Crystal	Symmetry	Functional	Result
La4NiIn12	Im-3m	r2SCAN meta-GGA	plasma frequency 3.02 eV; rms Fermi velocity 5.67 ×10⁵ m/s; resistivity times mean free path 32.8 ×10⁻¹⁶ Ω m²
Cu3Au4Ga	Cmmm	r2SCAN meta-GGA	nearest neighbours (Cu–Cu) 2.46 Å; nearest neighbours (Cu–Ga) 2.48 Å; nearest neighbours (Cu–Au) 2.61 Å
Ba4P2I	R-3m	r2SCAN+rVV10	formation energy -1.4 eV per atom
La3IrC4	C2/m	r2SCAN meta-GGA	mean Bader charge (La) 1.51 e; mean Bader charge (Ir) -0.67 e; mean Bader charge (C) -0.97 e
AgPdSe2	R3m	r2SCAN meta-GGA	computed band gap 0.0 eV
LaTa(PO4)2(SO4)	Cc	r2SCAN meta-GGA	cohesive energy with spin-orbit coupling 5.81 eV/atom
Ba3CdRuO6	R-3c	r2SCAN meta-GGA	volume 16 Å³ per atom
NaLaSeS	R3m	r2SCAN+rVV10 shifted to the HSE06 gap	refractive index at long wavelengths 2.29; electronic permittivity 5.24; refractive index at 589 nm 2.43; birefringence at long wavelengths 0.120; birefringence at 589 nm 0.147; Abbe number 12
TlYSiS4	P2_12_12_1	r2SCAN+rVV10	band centre from the valence band top (filled shells, S 3p) -1.93 eV
Mg2Pd3Au4	C2/m	r2SCAN meta-GGA	resistivity times mean free path along worst axis 13.6 ×10⁻¹⁶ Ω m²
TiCo4Ga3	I4/mmm	r2SCAN meta-GGA	interband ε2 (0.5 eV) 16; interband ε2 (0.75 eV) 17; interband ε2 (1 eV) 17; interband ε2 (1.25 eV) 18; interband ε2 (1.5 eV) 19; interband ε2 (2 eV) 20
LaSe2 (lanthanum diselenide)	P4/nmm	r2SCAN+rVV10	field gradient Vzz (La) -1.65 ×10²¹ V/m²; field gradient's asymmetry (La) 0.00; quadrupole coupling size (La) 8.23 MHz; highest NQR line (La) 1.76 MHz
C8H10CoN4O6S2	P-1	r2SCAN+rVV10	mean Bader basin volume (Co) 10.1 Å³; mean Bader basin volume (C) 7.2 Å³; mean Bader basin volume (O) 16.3 Å³; mean Bader basin volume (N) 13.1 Å³; mean Bader basin volume (H) 2.6 Å³; mean Bader basin volume (S) 28.4 Å³
Sc2Ni2Sn	Immm	r2SCAN meta-GGA	reflectance (450 nm) 50 %; reflectance (550 nm) 52 %; reflectance (633 nm) 52 %; reflectance (650 nm) 52 %
MgAu3In	P2_1/m	r2SCAN meta-GGA	interband ε2 (0.5 eV) 79; interband ε2 (0.75 eV) 49; interband ε2 (1 eV) 35; interband ε2 (1.25 eV) 33; interband ε2 (1.5 eV) 30; interband ε2 (2 eV) 16
CsRbCdCl4	I4mm	r2SCAN+SOC	valence spin splitting 0.00 meV; conduction spin splitting 0.00 meV